Simulation summary

DFT-PBEsol predicts that Pd$_5$Al$_3$ (space group Cmmm) has a wavenumber of the lowest-lying optical phonon at the Brillouin zone centre (negative if imaginary) of 79.10 cm-1, a λ of 0.326 and an electron MFP at 300 K of 10.53 nm.
DFT-PBEsol gives In3Ga (space group Pm-3m) a wavenumber of the lowest-lying optical phonon at the Brillouin zone centre (negative if imaginary) of 55.50 cm-1.
DFT-PBEsol predicts that BaMgSi3 (space group I-4m2) has a wavenumber of the lowest-lying optical phonon at the Brillouin zone centre (negative if imaginary) of 117.8 cm-1.
DFT-PBEsol gives Cs2SrCaI6 (space group Fm-3m) a wavenumber of the lowest-lying optical phonon at the Brillouin zone centre (negative if imaginary) of -25.69 cm-1, an orientationally averaged electronic relative permittivity ε$_r$,∞ of 3.432, a mean long-wavelength refractive index of 1.853 and an optical anisotropy Δn (n$_e$ − n$_o$) of 0.000.
DFT-r2SCAN predicts that Ag$_2$CdGeTe$_2$Se$_2$ (space group C2) (-1.5% equibiaxial strain in (100)) has a wavenumber of the lowest-lying optical phonon at the Brillouin zone centre (negative if imaginary) of 27.15 cm-1.
MACE-MPA-0 (machine-learned potential) predicts that PbSn5Se6 (space group C2/m) has a wavenumber of the lowest-lying optical phonon at the Brillouin zone centre (negative if imaginary) of 20.16 cm-1.
DFT-r2SCAN predicts that RbH (space group R3m) (in the unit cell of CsH) has a wavenumber of the lowest-lying optical phonon at the Brillouin zone centre (negative if imaginary) of 31.94 cm-1, an orientationally averaged electronic relative permittivity ε$_r$,∞ of 2.525, a mean long-wavelength refractive index of 1.589 and an optical anisotropy Δn (n$_e$ − n$_o$) of 0.013.
DFT-r2SCAN predicts that Fe$_4$HfSi$_3$ (space group P4/mmm) (-3% equibiaxial strain in (001)) has a wavenumber of the lowest-lying optical phonon at the Brillouin zone centre (negative if imaginary) of 176.1 cm-1.
DFT-PBEsol gives Ni$_5$PtB$_6$ (space group Cm) a wavenumber of the lowest-lying optical phonon at the Brillouin zone centre (negative if imaginary) of 132.8 cm-1.
PET-OMat-S (machine-learned potential) gives B20 CoSi (space group P2$_1$3) (under uniaxial strain of -1.2% in the [110] direction) a wavenumber of the lowest-lying optical phonon at the Brillouin zone centre (negative if imaginary) of 183.0 cm-1.
DFT-PBEsol gives ZnSnSbBi (space group R3m) (remark: metallic, and in good metals electrons carry most of the heat; the lattice part leaves out scattering by electrons, so may be too high) a wavenumber of the lowest-lying optical phonon at the Brillouin zone centre (negative if imaginary) of 27.20 cm-1, a mean phonon thermal conductivity κ$_{ph}$ at a temperature of 300 K of 4.418 W/m·K, a κ$_L$ perpendicular to c at 300 K of 4.858 W/m·K, a lattice contribution to the c-axis thermal conductivity at 300 K of 3.538 W/m·K and a directionally averaged lattice thermal conductivity at 300 K without isotope scattering of 4.455 W/m·K.
DFT-PBEsol gives Cu$_3$SbS$_4$ (space group P$\bar{4}$3m) (under uniaxial strain of -1.2% in the [111] direction) a wavenumber of the lowest-lying optical phonon at the Brillouin zone centre (negative if imaginary) of 69.95 cm-1.
DFT-r2SCAN gives AlBN2 (space group Pmn21) (-1% biaxial strain in the (001) plane) a wavenumber of the lowest-lying optical phonon at the Brillouin zone centre (negative if imaginary) of 288.8 cm-1, a mean phonon thermal conductivity κ$_{ph}$ at a temperature of 300 K of 77.19 W/m·K and a directionally averaged lattice thermal conductivity at 300 K without isotope scattering of 79.06 W/m·K.
DFT-HSE06 predicts that AuCu$_2$VSe$_4$ (space group P$\bar{4}$2m) has a wavenumber of the lowest-lying optical phonon at the Brillouin zone centre (negative if imaginary) of 45.66 cm-1.
DFT-PBEsol predicts that SrNiGe (space group P4/nmm) has a wavenumber of the lowest-lying optical phonon at the Brillouin zone centre (negative if imaginary) of 56.39 cm-1, a phonon-limited basal-plane resistivity at 300 K of 39.50 uOhm cm, a c-axis electron-phonon resistivity at 300 K of 95.00 uOhm cm, a λ of 0.637 and an electron MFP at 300 K of 3.342 nm.
DFT (LDA) gives In3BSbAs3 (space group Amm2) a wavenumber of the lowest-lying optical phonon at the Brillouin zone centre (negative if imaginary) of 34.60 cm-1.
DFT-r2SCAN predicts that ordered IrIn$_{0.5}$Ga$_{0.5}$ (space group P4/mmm) has a wavenumber of the lowest-lying optical phonon at the Brillouin zone centre (negative if imaginary) of 65.46 cm-1.
DFT-r2SCAN gives AgIn$_2$AsS$_2$ (space group I$\bar{4}$m2) a wavenumber of the lowest-lying optical phonon at the Brillouin zone centre (negative if imaginary) of 36.03 cm-1.
PET-OMat-S (machine-learned potential) predicts that Rb2CsKAg4Se4 (space group C2/m) has a wavenumber of the lowest-lying optical phonon at the Brillouin zone centre (negative if imaginary) of 33.85 cm-1.
SevenNet-0 (machine-learned potential) gives MnN (space group P-62m) a wavenumber of the lowest-lying optical phonon at the Brillouin zone centre (negative if imaginary) of 55.53 cm-1.
rVV10 predicts that HfSn$_2$S$_5$Se (space group P3m1) (in the unit cell of HfTi$_2$S$_5$Se) has a wavenumber of the lowest-lying optical phonon at the Brillouin zone centre (negative if imaginary) of 25.35 cm-1.
PET-OMAD-S (machine-learned potential) predicts that CdHgZnTe$_3$ (space group Imm2) has a wavenumber of the lowest-lying optical phonon at the Brillouin zone centre (negative if imaginary) of 25.16 cm-1, a mean phonon thermal conductivity κ$_{ph}$ at a temperature of 300 K of 1.413 W/m·K and a directionally averaged lattice thermal conductivity at 300 K without isotope scattering of 1.425 W/m·K.
DFT-PBEsol predicts that Ca$_3$NBi (space group P6$_3$/mmc) (in the unit cell of Ca$_3$NSb) has a wavenumber of the lowest-lying optical phonon at the Brillouin zone centre (negative if imaginary) of 54.35 cm-1.
MACE-MPA-0 (machine-learned potential) gives TiO$_2$ (space group I$\bar{4}$) (in the unit cell of GeO$_2$) a wavenumber of the lowest-lying optical phonon at the Brillouin zone centre (negative if imaginary) of 34.62 cm-1.